Calculated properties

r2SCAN+rVV10 predicts that a single Al adatom on Au(111) under 3% of biaxial tension (remark: the adatom is metastable, as it's lower once it enters or rearranges the surface) has a ΔE$_{ex}$ (exchange with a surface atom) of -0.284 eV.